First-principles data

- hexagonal YGaO$_{3}$ in P6$_{3}$cm, no. 185: DFT (r2SCAN) maximum eigenvalue of the hole effective-mass tensor 5.77 mₑ, energy separation to the next band at the valence band maximum 0.12 eV, minimum energy separation to the next conduction band for states near the CBM 0.94 eV, smallest energy separation to the next band among states near the valence band maximum 0.00 eV, splitting between the spin-up and spin-down conduction band minima 0.00 eV, depth of the highest opposite-spin valence state below the valence band maximum 0.00 eV
- ZnBe3Te4 in P-43m: DFT (r2SCAN) maximum eigenvalue of the hole effective-mass tensor 0.473 mₑ, energy separation to the next band at the valence band maximum 0.00 eV, complexity factor N$_{v}$*K* for electrons 0.9
- Rb$_{2}$O$_{2}$ in Immm, no. 71: DFT (r2SCAN) maximum eigenvalue of the hole effective-mass tensor 4.06 mₑ, energy separation to the next band at the valence band maximum 0.53 eV, minimum energy separation to the next conduction band for states near the CBM 1.44 eV, smallest energy separation to the next band among states near the valence band maximum 0.36 eV
- BaCu$_{2}$O$_{2}$ in I4$_{1}$/amd, no. 141: DFT (r2SCAN) maximum eigenvalue of the hole effective-mass tensor 4.26 mₑ, energy separation to the next band at the valence band maximum 0.15 eV, minimum energy separation to the next conduction band for states near the CBM 0.65 eV, smallest energy separation to the next band among states near the valence band maximum 0.07 eV